First-principles data

crystal; symmetry; system; theory; Pt self-force constant along the softest principal axis [eV/Å²]; middle eigenvalue of the on-site force-constant matrix of Pt [eV/Å²]; on-site spring constant k_max of platinum in the direction of greatest stiffness [eV/Å²]
α-Al2O3; R-3c; Pt on Al's site, charge -3, Pt relaxed off the site; GGA-PBEsol; 9.2; 15.0; 37.1